First-principles data

- Ru2Cu (I4/mmm): DFT (LDA) N(E) within ~0.2 eV of EF 0.743 states/eV per atom, average band velocity magnitude at EF 4.979 10⁵ m/s
- Si2CGe (P3m1), +2.4% equibiaxial strain in (0001): HSEsol+SOC N(E) within ~0.2 eV of EF 0.110 states/eV per atom
- CaSc2Cu3 (P4/mmm): DFT-r2SCAN N(E) within ~0.2 eV of EF 0.732 states/eV per atom
- NbRh2Hg (I4/mmm), +2% biaxial strain in the (001) plane: DFT (LDA) N(E) within ~0.2 eV of EF 0.423 states/eV per atom, average band velocity magnitude at EF 5.329 10⁵ m/s, total energy per atom referenced to zero strain 8.858 meV atom⁻¹, average in-plane stress (σxx + σyy)/2 (tensile > 0) 4.479 GPa
- Dy2CuAu (Fm-3m), strained +3% in shear between [110] and [001]: optPBE-vdW N(E) within ~0.2 eV of EF 4.500 states/eV per atom, average band velocity magnitude at EF 0.877 10⁵ m/s, spin polarization near the Fermi level -86.26 %, maximum site-projected spin moment 4.523 μ_B, total energy per atom referenced to zero strain 2.187 meV atom⁻¹, tangential stress 0.993 GPa
- BaZnGa2Ge (I-4m2): DFT-r2SCAN N(E) within ~0.2 eV of EF 0.316 states/eV per atom, intraband plasma frequency ωp (isotropic average) 4.053 eV, intraband plasma frequency ωp (E ∥ ab) 4.576 eV, free-carrier plasma energy in the c direction 2.719 eV, direction-averaged ρλ 21.12 10⁻¹⁶ Ω m², product of resistivity and electron mean free path in the ab plane 16.88 10⁻¹⁶ Ω m²
- CaZrPt2Al (I-4m2): mBEEF N(E) within ~0.2 eV of EF 0.724 states/eV per atom
- ZrCoNiZn (F-43m), uniaxial strain ∥ [111]: +0.5%: DFT (LDA) N(E) within ~0.2 eV of EF 0.809 states/eV per atom, average band velocity magnitude at EF 3.210 10⁵ m/s, total energy per atom referenced to zero strain 0.184 meV atom⁻¹, uniaxial stress (tension positive) 0.933 GPa
- B8 AlAs: MS1 N(E) within ~0.2 eV of EF 0.161 states/eV per atom, average band velocity magnitude at EF 7.474 10⁵ m/s
- Zr2WN (P63/mmc): DFT (LDA) N(E) within ~0.2 eV of EF 0.844 states/eV per atom
- rock-salt HfN (Fm-3m), +3.6% shear strain between [001] and [110]: DFT-r2SCAN N(E) within ~0.2 eV of EF 0.291 states/eV per atom, average band velocity magnitude at EF 11.13 10⁵ m/s, total energy per atom referenced to zero strain 6.191 meV atom⁻¹, tangential stress 4.632 GPa
- HfZr2VN4 (Pmmm), on the lattice of HfZr2TiN4: BEEF-vdW N(E) within ~0.2 eV of EF 0.514 states/eV per atom, maximum site-projected spin moment 0.000 μ_B
- Ba3InO (Pm-3m), +2% equibiaxial strain in (001): DFT-PBEsol N(E) within ~0.2 eV of EF 0.922 states/eV per atom, intraband plasma frequency ωp (isotropic average) 3.169 eV, intraband plasma frequency ωp (E ∥ ab) 3.146 eV, free-carrier plasma energy in the c direction 3.215 eV, direction-averaged ρλ 17.23 10⁻¹⁶ Ω m², product of resistivity and electron mean free path in the ab plane 17.62 10⁻¹⁶ Ω m²
- Mg3Cu2In (P4/mmm), biaxially strained by +1.5% in the (001) plane, cell otherwise fixed: DFT-PBEsol N(E) within ~0.2 eV of EF 0.305 states/eV per atom
- dhcp Pd: HSE12s N(E) within ~0.2 eV of EF 1.433 states/eV per atom, average band velocity magnitude at EF 2.988 10⁵ m/s
- Ti2TaGe (Fm-3m): LDA (VWN) N(E) within ~0.2 eV of EF 0.715 states/eV per atom, average band velocity magnitude at EF 3.435 10⁵ m/s
- AlLaRu2Ge2 (P4mm): rev-vdW-DF2 N(E) within ~0.2 eV of EF 0.622 states/eV per atom
- MnCo5Pt2 (I4/mmm): PBEsol+SOC N(E) within ~0.2 eV of EF 1.239 states/eV per atom, maximum site-projected spin moment 3.094 μ_B, largest single-atom μ_orb (magnitude) 0.086 μ_B
- ZnSc4Zr (P4/mmm): optB88-vdW N(E) within ~0.2 eV of EF 1.398 states/eV per atom
- CrB-type YSi (Cmcm), -1.5% uniaxial strain along [010]: optPBE-vdW N(E) within ~0.2 eV of EF 0.523 states/eV per atom, average band velocity magnitude at EF 4.376 10⁵ m/s, total energy per atom referenced to zero strain 3.054 meV atom⁻¹, uniaxial stress (tension positive) -3.003 GPa
- RhPt3 (Pm-3m): LDA (VWN) N(E) within ~0.2 eV of EF 1.809 states/eV per atom, average band velocity magnitude at EF 3.467 10⁵ m/s
- Ge (P21/m): GFN1-xTB (tight binding) N(E) within ~0.2 eV of EF 0.029 states/eV per atom
- Sc3NiAl5 (P-62m): DFT-HSE06 N(E) within ~0.2 eV of EF 0.255 states/eV per atom, shear modulus (VRH average) 75.42 GPa, Young's modulus (Voigt–Reuss–Hill average) 179.9 GPa, elastic stiffness constant C11 185.9 GPa, elastic stiffness constant C12 50.77 GPa, elastic stiffness constant C13 59.49 GPa
- CaZnGa2Al (I-4m2), -1.5% biaxial strain in the (001) plane: DFT-HSE06 N(E) within ~0.2 eV of EF 0.165 states/eV per atom, total energy per atom referenced to zero strain 4.201 meV atom⁻¹, average in-plane stress (σxx + σyy)/2 (tensile > 0) -2.400 GPa